Computed values

Formula & System & Method & Mobility of electrons at 600 K by AMSET along the second-best axis [cm²/(V s)] & Share of polar phonons in the pure crystal's scattering of electrons at 600 K [%] & Rate at which polar phonons scatter electrons in the pure crystal at 600 K [per ps] & Conductivity with 10¹⁹ electrons per cm³ at 600 K by AMSET [S/cm] & Seebeck coefficient with 10¹⁹ electrons per cm³ at 600 K by AMSET [μV/K] \\
\hline
Th3P4-type Th₃As₄ & temperature: 600, bands: hse06, carriers: electrons, doping: 19 & AMSET without the carriers' screening of phonons (r²SCAN's bands fitted to HSE06's, with spin-orbit coupling) & 106 & 97 & 47.7 & 156 & -287 \\